Simulation summary

| compound | case | theory | remark | min. Ru-C bond distance [Å] | distance from Ru to its farthest bonded C neighbor [Å] | d_min(Ru_ads–O_surf) [Å] | longest Ru–O bond length to the surface [Å] | z coordinate relative to the highest non-hydrogen atom of the slab without adsorbate [Å] |
|---|---|---|---|---|---|---|---|---|
| α-cristobalite SiO2(101) slab with single (Q3) silanols at a coverage of 4.9 nm⁻² | Ru atom (in C5H5O3Ru; bonded to 3 C, and to 2 O of the surface) of the adsorbed product of the step O-Ru(C5H5)* + O3 → O-Ru(C5H5O3)* (earlier: RuCp2 binds at O-H and loses Cp as CpH), θ = 0.61 nm⁻² | r2SCAN+rVV10 | the product may have lower forms | 2.07 | 2.14 | 2.03 | 2.38 | 1.0 |